Computed values

r2SCAN+rVV10 run on Ge8Se7S [P-1], (001) surface, ending in 4 Ge over 4 Se finished: cleavage energy = 31.6 meV/Å^2, mean of the two principal surface stresses (tension positive) = 0.0 N/m
r2SCAN+rVV10 run on Zn(NO3)2·2H2O (100) surface [P2_1/c, no. 14], outermost layer O, subsurface H finished: cleavage energy = 34.1 meV/Å^2, energy of filled surface states above the top of the valence band = 0.22 eV, mean of the two principal surface stresses (tension positive) = 0.2 N/m
r2SCAN+rVV10 run on 1T-platinum(IV) sulfide (0001) surface, outermost layer S, subsurface Pt finished: cleavage energy = 24.2 meV/Å^2, mean of the two principal surface stresses (tension positive) = 0.6 N/m
r2SCAN+rVV10 run on NbSe5 (010) surface [Cmcm, no. 63], outermost layer 2 Se, subsurface Se finished: cleavage energy = 18.3 meV/Å^2, mean of the two principal surface stresses (tension positive) = 0.0 N/m